First-principles data

With r2SCAN+rVV10, we obtain for a surface C atom (bonded to 3 Si, and to C of the adsorbate; level with the adsorbate-free surface's top heavy atom) beside reacted InMe3 (split into CH3In (on C and Si), CH3 (on Si) and CH3 (on C)) on bare 4H-SiC(11-20) (adsorption density 0.93 nm⁻²) (remark: other products may be lower) a shortest bond length C-Si of 1.88 Å, a longest bond length C-Si of 1.90 Å and a bond length C-C (to the adsorbate) of 1.54 Å.